Simulation summary

- interface model of monoclinic HfO₂(001) on a-SiO₂, Si atom (bonded to 3 O at 1.61 to 1.65 Å and 1 Si at 2.37 Å; 1.4 Å from the defect's centre; 4.2 Å into the amorphous SiO2 from the interface) at an O vacancy (charge 0; 4.6 Å into the amorphous SiO2 from the interface) in a stack: HSE06 ΔSCF (remark: atoms' shifts narrowly missed their lab check; one small model of the interface; the frozen core made Si's shifts 12% too large in test molecules) core-level Si 2p binding-energy shift (relative to the mean line inside the amorphous SiO2 without the defect) -0.72 eV
- SiO₂ film on the Si(001) substrate in model 3, Si atom (bonded to 1 H at 1.49 Å and 3 Si at 2.32 to 2.33 Å; bonded to the added H; 2.0 Å into the Si from the interface) at a Si vacancy with added H (charge -1; 3.0 Å into the Si from the interface) in a stack: HSE06 ΔSCF (remark: atoms' shifts narrowly missed their lab check; one small model of the interface; atoms move off their sites; the frozen core made Si's shifts 12% too large in test molecules) core-level Si 2p binding-energy shift (relative to the same atom without the defect) -0.37 eV
- 4H-SiC (space group P63mc), Ga on Si's site next to a vacancy of C, 4H polytype, charge +1, on the C site with 4 Si at 1.89 Å and the Si site with 4 C at 1.89 to 1.90 Å, atom: Si with 3 C at 1.86 Å, 2.0 Å from the defect: r²SCAN ΔSCF (remark: such values missed their lab check; the frozen core may make Si's shifts 10 to 20% too large) core-level Si 2p binding-energy shift (relative to the same site in the perfect crystal) 0.54 eV, core-level Si 2p binding-energy shift (relative to the mean over Si's sites in the perfect crystal) 0.56 eV, initial-state part of the Si 2p shift (relative to the same site in the perfect crystal) 1.01 eV, final-state (screening) part of the Si 2p shift (relative to the same site in the perfect crystal) -0.47 eV
- nitrided SiO₂/4H-SiC (polar faces), Si atom (bonded to 2 N at 1.78 to 1.82 Å and 2 C at 1.92 to 1.95 Å; 2.5 Å from the defect's centre; 1.3 Å into the 4H-SiC from the interface at the C face (000-1) of 4H-SiC) at an O vacancy (charge 0; 0.6 Å into the amorphous SiO2 from the interface at the C face (000-1) of 4H-SiC) in a stack: r²SCAN ΔSCF on HSE06 geometries (remark: atoms' shifts narrowly missed their lab check; one small model of the interface; a lower structure may be missing; the frozen core made Si's shifts 12% too large in test molecules) core-level Si 2p binding-energy shift (relative to the same atom without the defect) 0.33 eV